We ran ωB97X-D3(BJ) on gaseous GeMe3(SiCl3)⁻ (doublet, anion of: trimethyl(trichlorosilyl)germane) and found that its ZPE correction is 3.124 eV.
We ran ωB97X-D3(BJ) on gaseous Si(NEtMe)(OMe)3⁺ (doublet, cation of: (ethylmethylamino)trimethoxysilane) and found that its ZPE correction is 6.560 eV.
We ran ωB97X-D3(BJ) on gaseous GeF3Br⁻ (doublet, anion of: bromotrifluorogermane) and found that its ZPE correction is 0.180 eV, its lowest harmonic frequency is 84 cm^-1 and its maximum harmonic vibrational wavenumber is 640 cm^-1.
We ran ωB97X-D3(BJ) on gaseous Ni(C2H4)(CO)3⁺ (doublet, cation of: tricarbonyl(ethylene)nickel) and found that its ZPE correction is 2.107 eV.